First-principles data

A neutral native N interstitial in Ta$_{5}$C$_{2}$N$_{3}$ (space group #187) (supercell size: 40 atoms, reference: pure elements) was studied in PBEsol, where its formation energy E$_{f}$ equals -0.78 eV.
ordered Mg$_{2}$In$_{2.5}$Ga$_{0.5}$ (space group #123) was studied in PBEsol, where its computed band-gap energy equals 0.00 eV.